r²SCAN+rVV10 predicts that monoclinic aluminium monotelluride [#12] has a mean vibrational wavenumber of the Al sublattice of 268 cm^-1 and a mean vibrational wavenumber of the Te sublattice of 99 cm^-1.